DFT results

r2SCAN-D4//ωB97X-D3(BJ) predicts that the product complex of the gas-phase reaction Ti(N(CH3)2)4 + Si(OH)(NH2)3 → Ti(OSi(NH2)3)(N(CH3)2)3 + HN(CH3)2 (singlet; second reactant: a molecular model of a silanol on nitride; surface modeled: silicon nitride) (remark: not checked against measurements) has an enthalpy at 298 K with respect to the infinitely separated reactants of -121.1 kJ mol⁻¹.
r2SCAN-D4//ωB97X-D3(BJ) gives the reactant complex of the gas-phase reaction Hf(CH3O)(MeCp)2(CH3) + C6H5OH → Hf(OC6H5)(CH3O)(MeCp)(CH3) + MeCpH (singlet; second reactant: a molecular model of a phenolic hydroxyl; surface modeled: an oxidised carbon mask, or a resist; MeCpH: 1-methylcyclopentadiene) (remark: not checked against measurements) an enthalpy at 298 K with respect to the infinitely separated reactants of -40.4 kJ mol⁻¹.
ωB97M-V//ωB97X-D3(BJ) gives the reactant complex of the gas-phase oxidative addition Rh(hfac)(CO) + NH3 → RhH(hfac)(NH2)(CO) (singlet; hfac: hexafluoroacetylacetonate) (remark: not checked against measurements) an enthalpy at 298 K with respect to the infinitely separated reactants of -172.0 kJ mol⁻¹.
ωB97M-V//ωB97X-D3(BJ) predicts that an intermediate complex in the ligand exchange Al(CH3)3 + BH3 → AlH(CH3)2 + BH2CH3 in the gas phase (singlet state, after bond formation but before bond cleavage) (remark: not checked against measurements) has an enthalpy at 298 K with respect to the infinitely separated reactants of -132.9 kJ mol⁻¹.
PBE0-D3(BJ)//ωB97X-D3(BJ) gives the product complex of the gas-phase ligand exchange Ta(CH3O)5 + AlH3 → TaH(CH3O)4 + AlH2(CH3O) (singlet) (remark: not checked against measurements) an enthalpy at 298 K with respect to the infinitely separated reactants of -185.1 kJ mol⁻¹.
PBE0-D3(BJ)//ωB97X-D3(BJ) predicts that the product complex of the gas-phase silylation InF3 + Si2H6 → In(SiH3)F2 + SiH3F (singlet) (remark: not checked against measurements) has an enthalpy at 298 K with respect to the infinitely separated reactants of -182.6 kJ mol⁻¹.
PBE0-D3(BJ)//ωB97X-D3(BJ) gives an intermediate of the gas-phase ligand exchange Pt(MeCp)(CH3)3 + AlH(CH3)2 → PtH(MeCp)(CH3)2 + Al(CH3)3 (singlet state, after bond formation but before bond cleavage) (remark: not checked against measurements) an enthalpy at 298 K with respect to the infinitely separated reactants of -43.2 kJ mol⁻¹.
PBE0-D3(BJ)//ωB97X-D3(BJ) predicts that the post-reaction complex of the ligand exchange InCl3 + BH3 → InHCl2 + BH2Cl in the gas phase (2S+1 = 1) (remark: not checked against measurements) has an enthalpy at 298 K with respect to the infinitely separated reactants of -89.3 kJ mol⁻¹.
PBE0-D3(BJ)//ωB97X-D3(BJ) gives the gas-phase adduct of ZrF4 with CH3OH preceding protonolysis to Zr(CH3O)F3 and HF (2S+1 = 1) (remark: not checked against measurements) an enthalpy at 298 K with respect to the infinitely separated reactants of -74.6 kJ mol⁻¹.
ωB97M-V//ωB97X-D3(BJ) gives the reactant complex of the gas-phase reaction Ru(C2H5)Cp(CO) + Si(OOH)(OSiH3)3 → RuH(OOSi(OSiH3)3)(C2H5)Cp(CO) (singlet; second reactant: a molecular model of a hydroperoxide; surface modeled: silica) (remark: not checked against measurements) an enthalpy at 298 K with respect to the infinitely separated reactants of -48.5 kJ mol⁻¹.
PW6B95-D3(BJ)//ωB97X-D3(BJ) gives the reactant complex of the gas-phase addition Ta((CH3)3CN)(N(CH3)2)3 + N2H4 → Ta((CH3)3CNH)(N(CH3)2)3(NH2NH) (singlet) (remark: not checked against measurements) an enthalpy at 298 K with respect to the infinitely separated reactants of -36.1 kJ mol⁻¹.
r2SCAN-D4//ωB97X-D3(BJ) gives the product complex of the gas-phase ligand exchange Ta((CH3)3CN)(N(CH3)2)3 + Si2H6 → TaH((CH3)3CN)(N(CH3)2)2 + CH3N(CH3)SiH2SiH3 (2S+1 = 1) (remark: not checked against measurements) an enthalpy at 298 K with respect to the infinitely separated reactants of 8.5 kJ mol⁻¹.